Crystal  Space group  Functional  Nearest neighbours (Cr–Cr) [Å]  Nearest neighbours (Ta–Cr) [Å]  Nearest neighbours (Nb–Cr) [Å]
Ta3NbCr8  P3m1  DFT-r2SCAN  2.39  2.83  2.84